First-principles data

uncovered (0001) face of ruthenium, Zr atom (bonded to H, 3 N and C, and to 2 Ru of the surface) of intact adsorbed ZrCp(NMe2)3, θ = 0.99 nm⁻²
functional: r2SCAN ΔSCF on r2SCAN+rVV10 geometries
remark: not checked against measurements; partly dissociated, with a bond stretched by over 18%; less sure for a transition metal in a compound
core-level Zr 3d5/2 binding-energy shift (relative to Zr bonded to 3 N and 5 C in gaseous ZrCp(NMe2)3, after adding the adsorbate-free surface's work function): -0.47 eV
initial-state part of the Zr 3d5/2 shift (relative to Zr bonded to 3 N and 5 C in gaseous ZrCp(NMe2)3, after adding the adsorbate-free surface's work function): 1.87 eV
final-state (screening) part of the Zr 3d5/2 shift (relative to Zr bonded to 3 N and 5 C in gaseous ZrCp(NMe2)3, after adding the adsorbate-free surface's work function): -2.34 eV

uncovered (111) face of copper, Zr atom (bonded to 3 N and 5 C) of intact adsorbed ZrCp(NMe2)3, θ = 0.67 nm⁻²
functional: RPBE ΔSCF on r2SCAN+rVV10 geometries
remark: not checked against measurements; less sure for a transition metal in a compound
core-level Zr 3d5/2 binding-energy shift (relative to Zr bonded to 3 N and 5 C in gaseous ZrCp(NMe2)3, after adding the adsorbate-free surface's work function): 0.08 eV